{"compound": "unsupported (010) nanosheet of 7 cation layers taken from the θ polymorph of Al2O3 (C2/m)", "system": "indices based on a 11.8 × 2.9 × 5.6 Å unit cell, bare surfaces", "method": "r2SCAN+rVV10", "remark": "not checked against measurements; it may have no barrier to the lower form; only metastable", "tensile surface stress along the 5.61 Å in-plane lattice vector (compression negative) [N/m]": -0.77, "surface stress τ transverse to the 5.61 Å unit-cell edge (τ > 0 tensile) [N/m]": -0.51, "magnitude of the shear component of the surface stress along the 5.61 Å axis [N/m]": 0.30}